At the MPB, on r2SCAN with the gap of HSE06 level, BaSrTi2O6 (BST50) in No. 123 shows a shortest wavelength at which a waveguide's dispersion is anomalous of 701 nm.